Formula & Case & Functional & Remark & Lower bound of log10 of the TiN(100)-to-Si₃N₄ uptake-rate ratio at 150 °C & Lower bound of log10 of the TiN(100)-to-Si₃N₄ uptake-rate ratio at 250 °C & Lower bound of log10 of the TiN(100)-to-Si₃N₄ uptake-rate ratio at 350 °C & Upper-bound log10 uptake-rate ratio TiN(100)/Si₃N₄ at 150 °C & Upper-bound log10 uptake-rate ratio TiN(100)/Si₃N₄ at 250 °C & Upper-bound log10 uptake-rate ratio TiN(100)/Si₃N₄ at 350 °C \\
\hline
bare TiN(100) surface relative to an amorphous Si₃N₄ surface with NH₂ and NH densities of 4.3 and 4.3 nm⁻² & initial uptake of tricarbonyl(trimethylenemethane)ruthenium after the inhibitor butanal (100 Pa; a layer with a one-molecule gap in each cell wherever it stays), under 10 Pa of precursor & transition-state theory on rev-vdW-DF2//r2SCAN+rVV10 (no better than guessing on published processes) & this method missed its lab check on sticking probabilities; first steps on ideal surfaces, not a film's selectivity; one patch of a glass that a learned potential made; the limits are for a further step that takes 1 s or no time; the slab has a lower form; this approach missed its lab check on selectivity; uptake on TiN(100) is rough & -21.9 & -18.0 & -15.4 & -16.7 & -12.5 & -10.9 \\